compound	case	theory	remark	result
reaction Ir(hfac)(CO)<sub>2</sub>* → Ir(CF<sub>3</sub>C(O)CC(CF<sub>3</sub>)O)(CO)<sub>2</sub>* + H* on Ir(111) precovered with 5.6 NH per nm²	1.61 nm² cell, hfac: hexafluoroacetylacetonate	harmonic transition-state theory on optB88-vdW//rev-vdW-DF2	the same calculation in rev-vdW-DF2 missed its lab check on clean surfaces' barriers; the layer rearranges into a lower form than its reference; the layer has a lower arrangement that the search missed; the barrier may be too high, as the path starts above the reactants' lowest state; counts from the reactant's rearranged layer; the top may be too high, as its layer is in a higher form than the reactant's; the search may have missed a lower arrangement of the layer; may be too fast, as any rise to the separated fragments isn't counted	log10 k<sub>f</sub>(200 °C) in s⁻¹ -8.3; log10 k<sub>f</sub>(300 °C) in s⁻¹ -4.6; log10 k<sub>f</sub>(400 °C) in s⁻¹ -2.0
Mo((CH<sub>3</sub>)<sub>3</sub>CN)2(N(CH<sub>3</sub>)<sub>2</sub>)2* → Mo((CH<sub>3</sub>)<sub>3</sub>CN)2(CH<sub>3</sub>NCH<sub>2</sub>)(N(CH<sub>3</sub>)<sub>2</sub>)* + H* step on Mo(110) with a preadsorbed CN layer of 4.6 nm⁻²	1.75 nm² cell	harmonic transition-state theory on r2SCAN+rVV10//rev-vdW-DF2	the same calculation in rev-vdW-DF2 missed its lab check on clean surfaces' barriers; the surface itself rearranges; the layer rearranges into a higher form than its reference, and a lower one may exist	log10 k<sub>f</sub>(200 °C) in s⁻¹ 7.9; log10 k<sub>f</sub>(300 °C) in s⁻¹ 8.9; log10 k<sub>f</sub>(400 °C) in s⁻¹ 9.5; log10 of the probability of reaction per impinging gas molecule at 300 °C, provided the layer does not block it 0.0
CH<sub>3</sub>NC(CH<sub>3</sub>)NCH<sub>2</sub>(ads) → CH<sub>3</sub>NC(CH<sub>3</sub>)NCH(ads) + H(ads) on Al-terminated NiAl(100)	-	harmonic transition-state theory on rev-vdW-DF2	this method missed its lab check on barriers	log10 k<sub>f</sub>(200 °C) in s⁻¹ 3.2; log10 k<sub>f</sub>(300 °C) in s⁻¹ 4.8; log10 k<sub>f</sub>(400 °C) in s⁻¹ 6.0; log10(k<sub>rev</sub>/s⁻¹) at 300 °C, per site at unit coverages 6.7; log10 of the reaction probability per gas-surface collision at 300 °C 0.0
elementary step Rh(acac)3* → Rh(CH<sub>3</sub>C(O)CHC(CH<sub>2</sub>)O)(acac)2* + H* on Rh(211) with 11.2 B nm⁻² preadsorbed	1.78 nm² cell, acac: acetylacetonate	harmonic transition-state theory on r2SCAN+rVV10//rev-vdW-DF2	the same calculation in rev-vdW-DF2 missed its lab check on clean surfaces' barriers; the surface itself rearranges; the slab's lower magnetic state isn't used; may be too fast, as any rise to the separated fragments isn't counted	log10 k<sub>f</sub>(200 °C) in s⁻¹ 5.1; log10 k<sub>f</sub>(300 °C) in s⁻¹ 6.4; log10 k<sub>f</sub>(400 °C) in s⁻¹ 7.3
reaction NH* → H* + N* on Al/Co-terminated CoAl(110) precovered with 6.6 AlCl per nm²	0.91 nm² cell	harmonic transition-state theory on r2SCAN+rVV10//rev-vdW-DF2	the same calculation in rev-vdW-DF2 missed its lab check on clean surfaces' barriers; the barrier may be too high, as the path starts above the reactants' lowest state; the layer rearranges into a higher form than its reference, and a lower one may exist; the slab's lower magnetic state isn't used	log10 k<sub>f</sub>(200 °C) in s⁻¹ -4.1; log10 k<sub>f</sub>(300 °C) in s⁻¹ -1.1; log10 k<sub>f</sub>(400 °C) in s⁻¹ 1.1; log10(k<sub>rev</sub>/s⁻¹) at 300 °C, per site at unit coverages -2.1
the reaction HCOOH* → HCO* + OH* on Ru(10-15) precovered with 1.8 (EtCp) per nm²	1.69 nm² cell	harmonic transition-state theory on rev-vdW-DF2	this method missed its lab check on clean surfaces' barriers; an adsorbed state may be short-lived	log10 k<sub>f</sub>(200 °C) in s⁻¹ 7.8; log10 k<sub>f</sub>(300 °C) in s⁻¹ 8.8; log10 k<sub>f</sub>(400 °C) in s⁻¹ 9.4
reaction TiCpCl3* + H* → TiCl3* + CpH* on Al-terminated Al3Ti(110) precovered with 17.1 H per nm²	1.4 nm² cell	harmonic transition-state theory on optB88-vdW//rev-vdW-DF2	the same calculation in rev-vdW-DF2 missed its lab check on clean surfaces' barriers; the layer rearranges into a higher form than its reference, and a lower one may exist; the barrier may be too high, as the path starts above the reactants' lowest state; the search may have missed a lower arrangement of the layer; a lower path, on which other bonds change too, may exist; the path may rise further; only an estimate, as no saddle converged; may be too fast, as any rise to the separated fragments isn't counted	log10 of the forward reaction rate per site in s⁻¹ at unit coverages and 200 °C -22.3; log10 of the forward reaction rate per site in s⁻¹ at unit coverages and 300 °C -15.9; log10 of the forward reaction rate per site in s⁻¹ at unit coverages and 400 °C -11.5
dissociation of Si<sub>3</sub>H<sub>8</sub>* into SiH<sub>3</sub>SiH<sub>2</sub>* and SiH<sub>3</sub>* on the Si-terminated Mo<sub>3</sub>Si(110) slab precovered by CO at 3.0 per nm²	1.35 nm² cell	harmonic transition-state theory on rev-vdW-DF2	this method missed its lab check on clean surfaces' barriers; it may split as it lands	log10 k<sub>f</sub>(200 °C) in s⁻¹ 7.8; log10 k<sub>f</sub>(300 °C) in s⁻¹ 8.7; log10 k<sub>f</sub>(400 °C) in s⁻¹ 9.4
TiF<sub>4</sub>* → TiF<sub>3</sub>* + F* on Si-terminated C54-TiSi<sub>2</sub>(111) with 10.3 Cl/nm² preadsorbed	1.36 nm² cell	harmonic transition-state theory on r2SCAN+rVV10//rev-vdW-DF2	the same calculation in rev-vdW-DF2 missed its lab check on clean surfaces' barriers; the surface itself rearranges; the layer rearranges into a lower form than its reference; counts from the reactant's rearranged layer; the top may be too high, as its layer is in a higher form than the reactant's; may include a further rebuilding of the surface; a lower path, on which other bonds change too, may exist; only an estimate, as no saddle converged; may be too fast, as any rise to the separated fragments isn't counted	log10 k<sub>f</sub>(200 °C) in s⁻¹ -15.7; log10 k<sub>f</sub>(300 °C) in s⁻¹ -11.0; log10 k<sub>f</sub>(400 °C) in s⁻¹ -7.8
the reaction HCN* → CN* + H* on Al-terminated Ni2Al3(10-11)	-	harmonic transition-state theory on RPBE//rev-vdW-DF2	-	log10 k<sub>f</sub>(200 °C) in s⁻¹ -0.3; log10 k<sub>f</sub>(300 °C) in s⁻¹ 2.1; log10 k<sub>f</sub>(400 °C) in s⁻¹ 3.8; log10(k<sub>rev</sub>/s⁻¹) at 300 °C, per site at unit coverages 5.3; log10 of the reaction probability per gas-surface collision at 300 °C -0.4
reaction TiI4* → TiI3* + I* on Al-terminated γ-TiAl(110) precovered with 8.8 CH3 per nm²	1.37 nm² cell	harmonic transition-state theory on rev-vdW-DF2	this method missed its lab check on clean surfaces' barriers; the surface itself rearranges; the layer rearranges into a lower form than its reference; the layer has a lower arrangement that the search missed; counts from the reactant's rearranged layer; the search may have missed a lower arrangement of the layer; may include a further rebuilding of the surface; the layer is metastable; may be too fast, as any rise to the separated fragments isn't counted; DFT didn't follow the whole path	log10 k<sub>f</sub>(200 °C) in s⁻¹ 7.0; log10 k<sub>f</sub>(300 °C) in s⁻¹ 7.9; log10 k<sub>f</sub>(400 °C) in s⁻¹ 8.5
the reaction Al(CH3CH(CH2)CH3)(Cp)* → Al(CH3CH(CH2)CH3)* + (Cp)* on Al/Rh-terminated RhAl(110)	-	harmonic transition-state theory on rev-vdW-DF2	this method missed its lab check on barriers; an adsorbate's ring lies on the surface, and has nearly left its metal	log10 k<sub>f</sub>(200 °C) in s⁻¹ 10.7; log10 k<sub>f</sub>(300 °C) in s⁻¹ 11.2; log10 k<sub>f</sub>(400 °C) in s⁻¹ 11.5
reaction Si2H6* → 2 SiH3* on Co/Si-terminated CoSi(100) precovered with 3.2 Me-amd per nm²	1.56 nm² cell, Me-amd: N,N'-dimethylacetamidinate	harmonic transition-state theory on rev-vdW-DF2	this method missed its lab check on clean surfaces' barriers; it may split as it lands; the layer has a lower arrangement that the search missed; the saddle has no imaginary mode on a rigid slab	log10 k<sub>f</sub>(200 °C) in s⁻¹ 9.4; log10 k<sub>f</sub>(300 °C) in s⁻¹ 10.0; log10 k<sub>f</sub>(400 °C) in s⁻¹ 10.4
reaction Hf(HN(CH3)2)(N(CH3)2)2CpN* → Hf(N(CH3)2)2CpN* + HN(CH3)2* on Hf/N-terminated HfN(100)	-	harmonic transition-state theory on r2SCAN+rVV10//rev-vdW-DF2	the same calculation in rev-vdW-DF2 missed its lab check on barriers; the barrier may be far too high, as the path may not begin at the reactant's lowest pose	log10 k<sub>f</sub>(200 °C) in s⁻¹ 2.0; log10 k<sub>f</sub>(300 °C) in s⁻¹ 4.2; log10 k<sub>f</sub>(400 °C) in s⁻¹ 5.8; log10(k<sub>rev</sub>/s⁻¹) at 300 °C, per site at unit coverages 0.8
reaction Ru(acac)2* → Ru(acac)* + acac* on Al-terminated RuAl(100) precovered with 7.4 Al per nm²	1.61 nm² cell, acac: acetylacetonate	harmonic transition-state theory on RPBE//rev-vdW-DF2	-	log10 k<sub>f</sub>(200 °C) in s⁻¹ 12.4; log10 k<sub>f</sub>(300 °C) in s⁻¹ 12.7; log10 k<sub>f</sub>(400 °C) in s⁻¹ 12.9
reaction Cu(dmap)2* → Cu(CH3N(CH3)CH2CH(CH2)O)(dmap)* + H* on Al-terminated θ-CuAl2(001) precovered with 16.4 H per nm²	1.83 nm² cell, dmap: 1-dimethylamino-2-propoxide	harmonic transition-state theory on optB88-vdW//rev-vdW-DF2	the same calculation in rev-vdW-DF2 missed its lab check on clean surfaces' barriers; the surface itself rearranges; a bond is so stretched that an adsorbate may be little more than its pieces; the layer rearranges into a higher form than its reference, and a lower one may exist; an adsorbed state may be short-lived; it may split as it lands; the barrier may be far too high, as the path may not begin at the reactant's lowest pose; may include a further rebuilding of the surface; may be too fast, as any rise to the separated fragments isn't counted	log10 k<sub>f</sub>(200 °C) in s⁻¹ -21.0; log10 k<sub>f</sub>(300 °C) in s⁻¹ -14.9; log10 k<sub>f</sub>(400 °C) in s⁻¹ -10.6